| Crystal | Space group | Theory | Cell volume per atom [Å³ per atom] |
|---|---|---|---|
| AlSi2 | R-3m | PET-OMat-S (machine-learned potential) | 17.6 |